r²SCAN run on SrGa2PbO6 (space group R-3, rhombohedral), P = 3 GPa finished: cell volume per atom = 14.2 Å3/atom
GGA-PBE run on FeAg (space group P4/mmm) finished: cell volume per atom = 15.0 Å3/atom
DFT-LDA run on AgGaOS (space group R3m, rhombohedral) finished: cell volume per atom = 13.6 Å3/atom
DFT-LDA run on GaRu2Al (space group Fm-3m, cubic) finished: DOS within ~0.2 eV of EF = 0.800 states/eV per atom, Fermi-surface average of vF = 5.157 10⁵ m/s